BCl/Mo(111) was studied in r²SCAN+rVV10//rev-vdW-DF2 (remark: the same calculation in rev-vdW-DF2 missed its lab check; some starts fell apart, so it may be short-lived), where its formation energy E$_{f}$ with respect to gaseous BH$_{3}$, HCl and H$_{2}$ equals -2.73 eV.
The reaction O-W(NtBu)2(NMe2)* + H2O → O-W(NtBu)2(OH)* + HNMe2 (co-reactant's ligand exchange; following O-H* + W(NtBu)2(NMe2)2 → O-W(NtBu)2(NMe2)* + HNMe2; the grafted W is bonded to one O of the surface) on OH-terminated α-cristobalite SiO$_{2}$(101), 4.9 single SiOH/nm² (periodic surface cell, 1.63 nm²) was studied in transition-state theory on HSE06-D3(BJ)//r²SCAN+rVV10 (remark: r2SCAN+rVV10 missed its lab check on barriers; the products lie above the transition state), where its log10(rate/s⁻¹) per free site from the gas at 1 Torr, 100 °C equals 1.7, its log10(rate/s⁻¹) per free site from the gas at 1 Torr, 200 °C equals 1.6, its log10(rate/s⁻¹) per free site from the gas at 1 Torr, 300 °C equals 1.5, its log10(rate/s⁻¹) per free site from the gas at 1 Torr, 400 °C equals 1.4, its log10 k (s⁻¹) for barrier crossing from the adsorbed state, 100 °C equals 3.6 and its log10 k (s⁻¹) for barrier crossing from the adsorbed state, 200 °C equals 5.3.